First-principles data

DFT-PBEsol run on hexagonal TaNb2N3 [P-6m2], substitutional C on the N site (C_N) (next to 3 Nb and 3 Ta), with 16.7% carbon finished: density of states within about 0.4 eV of the Fermi level = 0.258 states/eV per atom
PBE+D3(BJ) run on orthorhombic NbW3S8 [Pmm2] finished: density of states within about 0.4 eV of the Fermi level = 0.232 states/eV per atom
DFT-PBEsol run on rhombohedral ordered Si0.5Sn0.5 [R3m] finished: density of states within about 0.4 eV of the Fermi level = 0.107 states/eV per atom
DFT-PBEsol run on trigonal In3AsSb2 [P3m1] (remark: doubtful) finished: density of states within about 0.4 eV of the Fermi level = 0.057 states/eV per atom